Computed values

initially bare Si(100), with buckled dimers (p(2×2)), after adsorbing 10.2 F per nm², removal of one surface atom as SiF2(g), 1.18 nm² cell by RPBE//r²SCAN+rVV10 (remark: not checked against measurements; a rebuilt layer, which a real surface needn't reach; an upper bound) → removal energy of the most easily removed site found, with surface species providing any ligands 1.79 eV